Computed values

crystal	symmetry	functional	formation energy from the elements [eV per atom]
CuPbF6	R-3	r2SCAN meta-GGA	-1.97